At the RPBE level, Ti impurity at the hcp Ru (112̄3)[11̄00] symmetric tilt GB (GB solute coverage = 1.21 atoms nm⁻²) (remark: the same calculation in r2SCAN missed its lab check) shows a segregation energy from its most stable site in bulk Ru (negative if bound) (most stable site) of -0.79 eV.